First-principles data

* CaAgF3 (Pnma): HSE06 hybrid DFT calculated bandgap 4.22 eV
* cesium barium uranium sulfide Cs3Ba2US6 (No. 12): HSE06 hybrid DFT calculated bandgap 2.75 eV
* LaRhPt2 (R-3m): r2SCAN meta-GGA calculated bandgap 0.00 eV
* InZr4Te8 (R-3m): r2SCAN+rVV10 calculated bandgap 0.00 eV
* Ca2BiAlO6 (P21/c): HSE06 hybrid DFT calculated bandgap 3.23 eV
* LiAgI2Br6 (No. 2): r2SCAN+rVV10 calculated bandgap 0.09 eV
* lanthanum gold indium germanide LaAu2InGe (No. 129): HSE06 hybrid DFT calculated bandgap 0.00 eV
* Zn2NiSeO6 (C2/c): HSE06 hybrid DFT calculated bandgap 2.56 eV